[r2SCAN meta-GGA] H at an interstitial site in amorphous In-Ga-Zn oxide (In:Ga:Zn = 4:1:1 at. ratio), H bound to Zn/In at 1.61/1.82 Å, q = -1, no O closer to H than the one at 2.25 Å (remark: a learned potential made the glass; this method's wavenumbers just missed their lab check): harmonic ν_max of H = 1711 cm⁻¹, q_Bader(H) = -0.36 e